Simulation summary

| Compound | Case | Theory | Remark | Result |
|---|---|---|---|---|
| a-Al₂O₃ slab with 7.2 surface OH per nm² | reaction O-H* + Mo(NMe2)4 → O-Mo(NMe2)3* + HNMe2 (Mo(NMe2)4 = tetrakis(dimethylamido)molybdenum) at a full inhibitor layer of bis(dimethylamino)dimethylsilane (bound by SiMe2(NMe2)2 + H* → SiC4H12N* + C2H7N; 1.8 per nm²), less one molecule per cell,, 1.11 nm² cell | r2SCAN+rVV10 | not checked against measurements; one patch of a glass that a learned potential made; the slab has a lower form | reaction energy (from the separated reactants to the adsorbed products) -1.77 eV |
| amorphous SiO2 with one OH group to six Si (modelled as Si36O75H6) | reaction Si-OH + HF → Si-F + H2O of one molecule with one Si-OH bond, at one 1.62 Å bond picked for a low transition state, with the attacked Si bonded to 4 O, and the leaving O to 1 H and 1 Si at an angle of 118° to the bond | rev-vdW-DF2 on r2SCAN+rVV10 geometries | the same calculation in r2SCAN+rVV10 missed its lab check on reaction energies; the glass is a bond-switching model | reaction energy (from the free gas and the empty glass, with the by-product removed to the gas, negative if favourable) -0.26 eV |
| 2×1 reconstruction of the Si₀.₅Ge₀.₅ (100) surface terminated with one chlorine per dimerized atom | reaction Si2H6 → SiH2(SiH3)* + H* (opening one of the surface's Si-Ge bonds), 1.22 nm² cell | HSE06-D3(BJ)//r2SCAN+rVV10 | not checked against measurements; one random arrangement of the alloy | reaction energy (from the separated reactants to the adsorbed products, with the surface annealed) 0.07 eV |
| methylated amorphous SiO₂ as a model for SiOCH, with 2.8 Si–CH₃ nm⁻² and 1.4 OH nm⁻² | reaction BuNH2 → C4H10N* + H* (by N-H scission, opening one of the surface's Si-O bonds; BuNH2 = butylamine), 1.45 nm² cell | r2SCAN+rVV10 | not checked against measurements; one patch of a glass that a learned potential made; the slab may have a lower form | reaction energy (from the separated reactants to the adsorbed products) -0.51 eV |
| reaction CH₂CC* + O* → CHCC* + OH* on the Ru(10-11) surface | - | RPBE//rev-vdW-DF2 | not checked against measurements | reaction energy (each species adsorbed separately) 0.50 eV |
| reaction SiBr4* → SiBr3* + Br* on Si-terminated ZrSi2(021) (axes c < a < b) | - | optB88-vdW//rev-vdW-DF2 | not checked against measurements | reaction energy (each species adsorbed separately) -1.81 eV |
| Ge(111) with a full layer of Cl, one on each top Ge atom | etch step (*Ge)GeCl3 → *GeCl + GeCl2(g) (GeCl2 leaving; once the site has reacted with 2 HCl), 1.25 nm² cell | HSE06-D3(BJ)//r2SCAN+rVV10 | not checked against measurements; includes the strain of a crowded layer | reaction energy (to the adsorbed products, before desorption) -0.35 eV |
| C₂H₆* dissociation to 2 CH₃* on the N/Ti termination of TiN(100) | - | optB88-vdW//rev-vdW-DF2 | not checked against measurements | reaction energy (each species adsorbed separately) 0.69 eV |
| amorphous Si₃N₄ with surface densities of 4.3 NH₂ and 4.3 NH per nm² | reaction MeSH → SMe* + H* (by S-H scission, opening one of the surface's Si-N bonds; MeSH = methanethiol), 1.16 nm² cell | HSE06-D3(BJ)//r2SCAN+rVV10 | not checked against measurements; its edge-sharing tetrahedra may be unusually reactive; one patch of a glass that a learned potential made; the slab has a lower form | reaction energy (from the separated reactants to the adsorbed products) -0.56 eV |
| loss of one I atom from adsorbed SiIOCH(CH₃)₂ to the surface, forming SiOCH(CH₃)₂* and I*, on Si-terminated TiSi₂ (C54) (111) | - | rev-vdW-DF2 | not checked against measurements | reaction energy (each species adsorbed separately) 0.00 eV |
| dissociation of Rh(CH₃C(O)CC(CH₃)O)(CO)₂* into Rh(CO)₂* and CH₃C(O)CC(CH₃)O* on Al/Rh-terminated RhAl(110) | - | r2SCAN+rVV10//rev-vdW-DF2 | this method puts whole depositions too far uphill | reaction energy (each species adsorbed separately) -0.61 eV |
| the reaction BHOC(CF3)(CHC(CF3)(O))* → BOC(CF3)(CHC(CF3)(O))* + H* on Cu(111) | - | RPBE//rev-vdW-DF2 | not checked against measurements | reaction energy (each species adsorbed separately) -0.78 eV |
| the reaction Ni(cyclo[CCHCHCHCH])(CH2CHCH2)* → Ni(CH2CHCH2)* + cyclo[CCHCHCHCH]* on Ni-terminated δ-Ni2Si(100) (axes b < a < c) | - | r2SCAN+rVV10//rev-vdW-DF2 | this method puts whole depositions too far uphill | reaction energy (each species adsorbed separately) 0.27 eV |
| the reaction Ta(NH2)Br* → TaBr* + NH2* on N-terminated ε-TaN(10-11) | - | optB88-vdW//rev-vdW-DF2 | this method puts whole depositions too far uphill | reaction energy (each species adsorbed separately) -0.09 eV |
| clean (110) facet of W | reaction Hf(NMe2)4 → Hf(NMe2)3* + NMe2* (Hf(NMe2)4 = tetrakis(dimethylamido)hafnium) at a full inhibitor layer of iodoethane (bound by EtI → C2H4* + I* + ½ H2; 2.7 per nm²), less one molecule per cell,, 1.48 nm² cell | r2SCAN+rVV10 | not checked against measurements; the inhibitors move aside, over an unknown barrier; the reference layer relaxed to a lower form | reaction energy (from the separated reactants to the adsorbed products) -0.59 eV |
| Si₂₇C₁₈O₄₅H₅₄ model of organosilicate glass (SiCOH) with a methyl-to-silicon ratio of 2:3 | reaction Si-CH3 + HBr → Si-Br + CH4 of one molecule with one Si-CH3 bond, at one 1.84 Å bond picked as typical, with the attacked Si bonded to 3 O and 1 C, and the leaving C to 3 H and 1 Si at angles of 110°, 112° and 112° to the bond | rev-vdW-DF2 on r2SCAN+rVV10 geometries | the same calculation in r2SCAN+rVV10 missed its lab check on reaction energies; the glass is a bond-switching model | reaction energy (from the free gas and the empty glass, with the by-product removed to the gas, negative if favourable) -0.92 eV |
| disordered RuO₂ adlayer on Ru(0001) with surface OH coverage of 3.8 per nm² (model of native RuOx on Ru) | reaction Ru(tmm)(CO)3 → Ru(tmm)(CO)2* + CO (Ru(tmm)(CO)3 = tricarbonyl(trimethylenemethane)ruthenium) at a full inhibitor layer of acetic acid (bound by AcOH + OH* → C2H3O2* + H2O; 3.8 per nm²), 1.57 nm² cell | optB88-vdW//r2SCAN+rVV10 | not checked against measurements; its electronic state is in doubt; one patch of a glass that a learned potential made | reaction energy (from the separated reactants to the separated products) 0.61 eV |
| reaction Al(CH3CH(CH2)CH3)3Cl* → Al(CH3CH(CH2)CH3)2Cl* + CH3CH(CH2)CH3* on Al-terminated γ-TiAl(110) | - | RPBE//rev-vdW-DF2 | this method puts whole depositions too far uphill | reaction energy (each species adsorbed separately) -0.28 eV |
| reaction Al(iPr-amd)* → Al* + iPr-amd* on Al/Ni-terminated NiAl(110) | iPr-amd: N,N'-diisopropylacetamidinate | optB88-vdW//rev-vdW-DF2 | this method puts whole depositions too far uphill | reaction energy (each species adsorbed separately) 1.28 eV |
| reaction of adsorbed HCl with adsorbed O to give adsorbed OH and adsorbed Cl on the (110) surface of IrAl terminated by both Al and Ir | - | RPBE//rev-vdW-DF2 | not checked against measurements | reaction energy (each species adsorbed separately) -0.72 eV |
| amorphous WO₃, OH coverage 4.1 nm⁻² (native WOx model) | reaction MoCl5 → MoCl4* + Cl* at a full inhibitor layer of (dimethylamino)trimethylsilane (bound by SiMe3(NMe2) + H* → SiC3H9* + C2H7N; 2.7 per nm²), 1.46 nm² cell | rev-vdW-DF2//r2SCAN+rVV10 | not checked against measurements; a surface atom is drawn up, over an unknown barrier; one patch of a glass that a learned potential made | reaction energy (from the separated reactants to the adsorbed products) -0.14 eV |
| the reaction SiH2F* → SiH2* + F* on Mo(110) | - | r2SCAN+rVV10//rev-vdW-DF2 | not checked against measurements | reaction energy (each species adsorbed separately) 0.10 eV |
| amorphous phase of InGaZnO₄ | reaction Ga-O + HF → Ga-F + H-O of one molecule with one Ga-O bond, at one 1.84 Å bond picked as typical, with the attacked Ga bonded to 4 O, and the leaving O to 2 Ga and 2 In at angles of 104°, 121° and 135° to the bond | rev-vdW-DF2 on r2SCAN+rVV10 geometries | the same calculation in r2SCAN+rVV10 missed its lab check on reaction energies; a learned potential made the glass; other bonds change too; the search is unsure in glasses with a metal; the molecule falls apart with no barrier; the attacked bond doesn't fully break | reaction energy (from the free gas and the empty glass, negative if favourable) -0.02 eV |
| reaction CH* → C* + H* on Si-terminated tetragonal WSi2(112) | - | optB88-vdW//rev-vdW-DF2 | not checked against measurements; the surface itself rearranges | reaction energy (each species adsorbed separately) 0.76 eV |
| SiCl₂CH₃(a) → CH₃(a) + SiCl₂(a) at the Si-terminated MoSi₂(112) surface, tetragonal polymorph | - | r2SCAN+rVV10//rev-vdW-DF2 | not checked against measurements | reaction energy (each species adsorbed separately) -0.18 eV |
| *SiFI₃ → *SiI₃ + *F on TaSi₂(10-12) (Si-terminated) | - | RPBE//rev-vdW-DF2 | not checked against measurements | reaction energy (each species adsorbed separately) -0.66 eV |
| SiF* dissociation to F* + Si* over Si-terminated Mo₃Si(110) | - | RPBE//rev-vdW-DF2 | not checked against measurements | reaction energy (each species adsorbed separately) -0.02 eV |
| CH₂CCH* dissociation into CH₂C* and CH* on Co(0001) | - | optB88-vdW//rev-vdW-DF2 | not checked against measurements | reaction energy (each species adsorbed separately) 0.26 eV |
| step AlF(ad) + H(ad) → Al(ad) + HF(ad) on the Al termination of Al₃Ti(110) | - | rev-vdW-DF2 | this method puts whole depositions too far uphill | reaction energy (each species adsorbed separately) 1.72 eV |
| the reaction CH2CH2OH* → CHCH2OH* + H* on Ir(111) | - | RPBE//rev-vdW-DF2 | not checked against measurements | reaction energy (each species adsorbed separately) -0.03 eV |
| transfer of SiH from adsorbed cyclo[C(CH₂CH₃)(SiH)CHCHCHCH] to the (Ni,Si)-terminated (111) face of NiSi to leave an adsorbed EtCp ligand | - | rev-vdW-DF2 | not checked against measurements; the surface itself rearranges | reaction energy (each species adsorbed separately) -0.99 eV |
| the reaction HCHO* → CH2* + O* on Si-terminated MnP-type RhSi(011) (axes b < a < c) | - | rev-vdW-DF2 | not checked against measurements | reaction energy (each species adsorbed separately) 0.35 eV |